Simulation summary

A neutral Sb atom on N's site in H-covered AlN(0001)-2×2 with N adatoms (1.00 nm² cell) was studied in RPBE//r2SCAN+rVV10 (remark: r2SCAN+rVV10 missed its lab check; includes a rearrangement of the surface), where its segregation energy from the sixth atomic layer to an adatom's place (negative if favourable) equals -7.58 eV, its segregation energy from the sixth atomic layer to the second atomic layer (negative if favourable) equals -7.67 eV and its segregation energy from the sixth atomic layer to the fourth atomic layer (negative if favourable) equals -0.69 eV.